Calculated properties

Within r2SCAN+rVV10, the reaction Hf* + 2 GaCl3(g) → [2 Ga in Hf's place, with 2 Cl adsorbed]* + HfCl4(g) at a top Hf atom (originally bonded to 6 O) on HfO2(-111) (monoclinic phase, bare surface) (periodic surface cell, 1.31 nm² in area) (remark: not checked against measurements) is found to have a reaction energy for the conversion step of -0.94 eV.